Computed values

compound  space group  case  theory  remark  result
ordered Ba₀.₂₅Sr₀.₅Ca₀.₂₅S  Cmmm, #65  -3% biaxial strain in (001), no Poisson relaxation  DFT (LDA)  -  calculated Eg (direct) 1.922 eV
Ge1 O2 S2 Sr2  C2/m, #12  -  MACE-MPA-0 (machine-learned potential)  -  cell volume per atom 18.7 A^3/atom
Al1 Cu1 Ti1  Imma, #74  -  MACE-MPA-0 (machine-learned potential)  -  softest optical mode frequency at q = 0 (negative if unstable) 88.05 cm⁻¹
F5 Ga1 Mg1  P-1, #2  -  hybrid DFT (HSE06)  -  formation energy -3.02 eV/atom
Ca2TaSnO6  R3  -  MACE-MPA-0 (machine-learned potential)  -  cell volume per atom 14.2 A^3/atom
Hf2 La2 O5 Se2  I4/mmm, #139  +1.5% biaxial strain in (001), no Poisson relaxation  hybrid DFT (HSE06)  -  calculated Eg (direct) 3.007 eV
In2O6BrCl  R3m  -  DFT (r2SCAN)  -  ΘD (elastic) 172.5 K
Sr2OsRhO6  R-3  -  CHGNet 0.3.0 (machine-learned potential)  -  softest optical mode frequency at q = 0 (negative if unstable) 60.14 cm⁻¹
SrPdNiSi5  Imm2  -  PET-OMat-S (machine-learned potential)  -  cell volume per atom 16.9 A^3/atom
Mn2CoSi  F-43m  -  DFT (r2SCAN)  -  volumetric mass density 6.627 g/cm³; mean NN distance 2.521 Å; lattice parameter a 5.822 Å; ⟨dNN⟩ (Si site, 8-fold coordination) 2.521 Å
B1 Mn1 W1  P4/mbm, #127  at the lattice parameters of MoWB  DFT-PBEsol  -  second-order elastic constant C13 60.87 GPa; second-order elastic constant C33 249.2 GPa; second-order elastic constant C44 106.8 GPa; largest single-site spin moment (m_max) 1.624 μ_B; Voigt-Reuss-Hill Poisson ratio ν_VRH 0.197; polycrystalline P-wave velocity 4.971 km/s
CH₃F  P2₁/c, #14  pressure: 2 GPa  DFT (LDA)  doubtful: the cells may differ in a second way, such as a distortion that only some of them made, so their differences needn't come from the stated change  calculated Eg (direct) 6.576 eV